DFT results

compound  system  method  remark  max. recoil energy (target Cl atoms) [eV]
chlorinated m-HfO2(-111) with 2.3 singly coordinated and 6.9 bridging Cl per nm²  one impact of a neutral 50 eV Ar atom, incident along the normal, on a line that passes 0.48 Å from Cl 1.1 Å above the top and 1.72 Å from Hf 0.6 Å below the top, slab at 0 K  r2SCAN molecular dynamics  one trajectory, not a mean  32.55